Simulation summary

| crystal | functional | remark | result |
|---|---|---|---|
| H diffusion along the Σ5 (210)[001] symmetric tilt grain boundary in bcc W | r2SCAN | this method missed its lab check | Em of interstitial H along [001] 0.21 eV; Em of interstitial H along [1-20] 0.78 eV |
| H diffusion in bulk Ru | RPBE+D4 | the same calculation in r2SCAN missed its lab check | ΔEm, H interstitial 0.53 eV |